DFT results

[DFT-r2SCAN] Dy5Si3B [P6_3/mcm, #193]: mean net atomic charge of Dy from Bader analysis = 1.46 e, mean net atomic charge of Si from Bader analysis = -1.89 e, mean net atomic charge of B from Bader analysis = -1.63 e
[DFT-r2SCAN] strontium chromium phosphide (SrCr2P2) [I4/mmm, #139]: mean net atomic charge of Sr from Bader analysis = 1.45 e, mean net atomic charge of Cr from Bader analysis = 0.79 e, mean net atomic charge of P from Bader analysis = -1.52 e
[DFT-r2SCAN] Zr3Rh2Cu intermetallic [Cmmm, #65]: mean net atomic charge of Zr from Bader analysis = 1.49 e, mean net atomic charge of Rh from Bader analysis = -1.70 e, mean net atomic charge of Cu from Bader analysis = -1.08 e
[DFT-r2SCAN] barium lanthanum beryllium oxide (BaLa2BeO5) [P2_1/c, #14]: mean net atomic charge of Ba from Bader analysis = 1.52 e, mean net atomic charge of La from Bader analysis = 2.10 e, mean net atomic charge of Be from Bader analysis = 1.74 e, mean net atomic charge of O from Bader analysis = -1.49 e
[r2SCAN+rVV10] lanthanum rhodium telluride (La3RhTe2) [I4/mmm, #139]: mean net atomic charge of La from Bader analysis = 1.49 e, mean net atomic charge of Rh from Bader analysis = -1.84 e, mean net atomic charge of Te from Bader analysis = -1.31 e
[DFT-r2SCAN] B8O [C2/m, #12]: mean net atomic charge of B from Bader analysis = 0.21 e, mean net atomic charge of O from Bader analysis = -1.67 e
[DFT-r2SCAN] yttrium scandium tantalum germanide (YScTa2Ge2) [P4mm, #99]: mean net atomic charge of Y from Bader analysis = 1.56 e, mean net atomic charge of Sc from Bader analysis = 1.46 e, mean net atomic charge of Ta from Bader analysis = 0.36 e, mean net atomic charge of Ge from Bader analysis = -1.87 e
[DFT-r2SCAN] La8RhPt5 intermetallic [I-4, #82]: mean net atomic charge of La from Bader analysis = 1.37 e, mean net atomic charge of Rh from Bader analysis = -1.78 e, mean net atomic charge of Pt from Bader analysis = -1.84 e
[DFT-r2SCAN] CuGa4 intermetallic [Cmmm, #65]: mean net atomic charge of Cu from Bader analysis = -0.30 e, mean net atomic charge of Ga from Bader analysis = 0.07 e
[r2SCAN+U] AgFeF4 [Cmcm]: mean net atomic charge of Ag from Bader analysis = 0.83 e, mean net atomic charge of Fe from Bader analysis = 2.15 e, mean net atomic charge of F from Bader analysis = -0.74 e
[DFT-r2SCAN] rubidium molybdenum oxide (Rb2Mo2O7) [Ama2, #40]: mean net atomic charge of Rb from Bader analysis = 0.90 e, mean net atomic charge of Mo from Bader analysis = 2.73 e, mean net atomic charge of O from Bader analysis = -1.04 e
[DFT-r2SCAN] Sr3Zn4Ga2 intermetallic [C2/m, #12]: mean net atomic charge of Sr from Bader analysis = 1.28 e, mean net atomic charge of Zn from Bader analysis = -0.57 e, mean net atomic charge of Ga from Bader analysis = -0.78 e
[DFT-r2SCAN] Ta5Pt3 intermetallic [Cmmm, #65]: mean net atomic charge of Ta from Bader analysis = 0.88 e, mean net atomic charge of Pt from Bader analysis = -1.47 e
[r2SCAN+U] CuFe2(AsO4)2(OH)2 [P-1]: mean net atomic charge of Cu from Bader analysis = 1.29 e, mean net atomic charge of Fe from Bader analysis = 2.02 e, mean net atomic charge of H from Bader analysis = 0.63 e, mean net atomic charge of As from Bader analysis = 2.87 e, mean net atomic charge of O from Bader analysis = -1.23 e
[DFT-r2SCAN] LaCuGa intermetallic [P-6m2, #187]: mean net atomic charge of La from Bader analysis = 1.44 e, mean net atomic charge of Cu from Bader analysis = -0.66 e, mean net atomic charge of Ga from Bader analysis = -0.78 e
[r2SCAN+rVV10] mercury selenide (HgSe) [Pm-3n, #223]: mean net atomic charge of Hg from Bader analysis = 0.44 e, mean net atomic charge of Se from Bader analysis = -0.44 e
[DFT-r2SCAN] Y4Fe4In [C2/m]: mean net atomic charge of Y from Bader analysis = 1.42 e, mean net atomic charge of Fe from Bader analysis = -1.17 e, mean net atomic charge of In from Bader analysis = -1.00 e
[DFT-r2SCAN] Zr3Ir2PdAl3 intermetallic [P-62m, #189]: mean net atomic charge of Zr from Bader analysis = 1.66 e, mean net atomic charge of Ir from Bader analysis = -3.04 e, mean net atomic charge of Pd from Bader analysis = -3.04 e, mean net atomic charge of Al from Bader analysis = 1.38 e
[DFT-r2SCAN] YRuO3 [Pnma]: mean net atomic charge of Y from Bader analysis = 2.23 e, mean net atomic charge of Ru from Bader analysis = 1.45 e, mean net atomic charge of O from Bader analysis = -1.23 e
[DFT-r2SCAN] Ba8Au5 intermetallic [C2/m, #12]: mean net atomic charge of Ba from Bader analysis = 0.97 e, mean net atomic charge of Au from Bader analysis = -1.55 e
[r2SCAN+rVV10] Ca2Y4Sb3N2 [I4/mmm, #139]: mean net atomic charge of Ca from Bader analysis = 1.43 e, mean net atomic charge of Y from Bader analysis = 1.74 e, mean net atomic charge of Sb from Bader analysis = -1.97 e, mean net atomic charge of N from Bader analysis = -1.95 e
[DFT-r2SCAN] Sr2NiAgSn4 [Amm2]: mean net atomic charge of Sr from Bader analysis = 1.40 e, mean net atomic charge of Ni from Bader analysis = -0.57 e, mean net atomic charge of Ag from Bader analysis = -0.66 e, mean net atomic charge of Sn from Bader analysis = -0.39 e
[DFT-r2SCAN] Rh5Zn4Sn intermetallic [P4/mmm, #123]: mean net atomic charge of Rh from Bader analysis = -0.54 e, mean net atomic charge of Zn from Bader analysis = 0.46 e, mean net atomic charge of Sn from Bader analysis = 0.84 e
[DFT-r2SCAN] francium zinc fluoride (FrZnF3) [Pm-3m, #221]: mean net atomic charge of Fr from Bader analysis = 0.94 e, mean net atomic charge of Zn from Bader analysis = 1.51 e, mean net atomic charge of F from Bader analysis = -0.82 e